| formula | case | functional | remark | result |
|---|---|---|---|---|
| CoCp2 adsorbed on bare monoclinic HfO2(001) | undissociated, 0.95 molecules/nm² | RPBE-D3//r2SCAN+rVV10 | not checked against measurements; partly dissociated, with a bond stretched by over 18%; the surface is metastable, as it has a lower form; a bond of the surface opens | adsorption energy, negative when adsorption is favourable -0.36 eV |
| cyclic C(CH2)CHCHCHCH adsorbed on the Ir(100) surface | - | optB88-vdW//rev-vdW-DF2 | the same calculation in rev-vdW-DF2 missed its lab check | surface binding energy of the adsorbate, E_b (negative if bound) -4.14 eV; E_f (vs. CH4(g), H2(g)) 3.63 eV |
| EtOH adsorbed on amorphous Si3N4 with 4.3 F and 4.3 NH per nm² | undissociated, 0.86 molecules/nm² | ωB97M-V//r2SCAN+rVV10 | not checked against measurements; one small patch, and a learned potential made the glass; the surface is metastable, as it has a lower form | adsorption energy, negative when adsorption is favourable -0.71 eV |
| BCl3 adsorbed on amorphous Ta2O5 with 4.7 OH per nm² | coverage 0.79 per nm², intact | r2SCAN+rVV10 | not checked against measurements; one small patch, and a learned potential made the glass; the surface is metastable, as it has a lower form | adsorption energy, negative when adsorption is favourable -1.66 eV |
| SiH2Cl2 adsorbed on Si-terminated CoSi2(111) precovered with 1.3 iPr-amd per nm² | 1.49 nm² cell, iPr-amd: N,N'-diisopropylacetamidinate | r2SCAN+rVV10//rev-vdW-DF2 | the same calculation in rev-vdW-DF2 missed its lab check on clean surfaces | surface binding energy of the adsorbate, E_b (negative if bound) -0.37 eV |
| Ru(cymene)(chd) adsorbed on Ru(10-15) precovered with 5.9 NH per nm² | 1.69 nm² cell, chd: 1,3-cyclohexadiene, cymene: p-cymene | optB88-vdW//rev-vdW-DF2 | the same calculation in rev-vdW-DF2 missed its lab check on clean surfaces; the layer rearranges into a higher form than its reference, and a lower one may exist; an adsorbate's ring lies on the surface, and has nearly left its metal; an adsorbed state may be short-lived; the search may have missed a lower arrangement of the layer | surface binding energy of the adsorbate, E_b (negative if bound) -2.30 eV; change in E_ads with respect to the pristine surface (positive = less strongly bound) 3.20 eV |
| CO on Cl/Mo(110) at an Cl precoverage of 8.9 atoms/nm² | supercell area of 1.12 nm² | optB88-vdW//rev-vdW-DF2 | the same calculation in rev-vdW-DF2 missed its lab check on clean surfaces | surface binding energy of the adsorbate, E_b (negative if bound) -0.97 eV; change in E_ads with respect to the pristine surface (positive = less strongly bound) 0.93 eV |
| acetic acid adsorbed on Si(100)-(2×1), with one Br on each dimer atom | coverage 0.85 per nm², intact | RPBE-D3//r2SCAN+rVV10 | not checked against measurements | adsorption energy, negative when adsorption is favourable -0.26 eV |
| SiMe4 adsorbed on bare bixbyite In2O3(111) | undissociated, 0.56 molecules/nm² | rev-vdW-DF2//r2SCAN+rVV10 | not checked against measurements | adsorption energy, negative when adsorption is favourable -0.54 eV |
| Ti(NMe2)4 adsorbed on Ge(100)-(2×1), with one OH and one H on each dimer, and every OH on the same side of the row | undissociated, 0.78 molecules/nm² | ωB97M-V//r2SCAN+rVV10 | not checked against measurements; at best metastable, as a reacted form is lower in r2SCAN+rVV10 | adsorption energy, negative when adsorption is favourable -0.98 eV |
| hexafluorobutadiene adsorbed on a free monolayer of WS2 | undissociated, 0.72 molecules/nm² | r2SCAN+rVV10 | not checked against measurements | adsorption energy, negative when adsorption is favourable -0.46 eV |
| TiBr4 adsorbed on Al-terminated γ-TiAl(110) precovered with 8.8 CH3 per nm² | supercell area of 1.37 nm² | r2SCAN+rVV10//rev-vdW-DF2 | the same calculation in rev-vdW-DF2 missed its lab check on clean surfaces; the surface itself rearranges; the energy of spin polarization is rev-vdW-DF2's; the layer rearranges into a lower form than its reference; the search may have missed a lower arrangement of the layer; may include a further rebuilding of the surface; the layer is metastable; the slab's lower magnetic state isn't used | surface binding energy of the adsorbate, E_b (negative if bound) -0.67 eV |
| Al(acac)I2 adsorbed on Al/Cu-terminated θ-CuAl2(101) | acac: acetylacetonate | rev-vdW-DF2 | this method missed its lab check; some starts fell apart, so it may be short-lived | surface binding energy of the adsorbate, E_b (negative if bound) -1.16 eV; formation energy referenced to solid Al and gas-phase CH4, H2O, HI and H2 0.25 eV |
| N2 adsorbed on Al-terminated NiAl(100) | - | r2SCAN+rVV10//rev-vdW-DF2 | the same calculation in rev-vdW-DF2 missed its lab check | surface binding energy of the adsorbate, E_b (negative if bound) -1.09 eV; E_f (vs. NH3(g), H2(g)) 0.90 eV |
| CO2 on the bare GaN(10-10) surface | undissociated, 1.01 molecules/nm² | r2SCAN+rVV10 | not checked against measurements | adsorption energy, negative when adsorption is favourable -1.82 eV |
| SiH3(NiPr2) on bare tetragonal rutile SnO2(110) | undissociated, 0.78 molecules/nm² | r2SCAN+rVV10 | not checked against measurements; depends on the slab's thickness; at best metastable, as a reacted form is lower in r2SCAN+rVV10 | adsorption energy, negative when adsorption is favourable -1.51 eV |